Computed values

alpha-Al2O3 (space group R-3c), C on Al's site next to C on Al's site, charge +3, spin 1/2, about C1 symmetry; DD-PBE0 on HSE06 geometries; total aluminum spin population -0.02 electrons; total carbon spin population 0.00 electrons; total oxygen spin population 1.02 electrons
wurtzite aluminium nitride (space group #186), hafnium-scandium pair (HfAl–ScAl), spin-1/2 center with charge 0 and roughly C1 symmetry; PBEsol on HSE06 geometries; total aluminum spin population 0.19 electrons; total hafnium spin population 0.25 electrons; total nitrogen spin population 0.28 electrons; total scandium spin population 0.29 electrons